crystal, space group, system, theory, lattice thermal conductivity [W m⁻¹ K⁻¹], isotope-pure lattice thermal conductivity (LTC) [W m⁻¹ K⁻¹], lattice thermal conductivity at a grain size of 100 nm [W m⁻¹ K⁻¹], lattice thermal diffusivity (D_lat) [mm²/s], ρc_v [MJ/(m³ K)], heat-capacity-weighted anharmonic linewidth-to-frequency ratio in percent
BaGd2PtO5, P4/mbm, at 300 K, r²SCAN, 3.0, 3.0, 2.5, 1.2, 2.43, 3.2
Mn2SnO4, "Imma, No. 74", calculated at 300 K, r2SCAN+U, 14, 14, 6.7, 5.2, 2.63, 1.7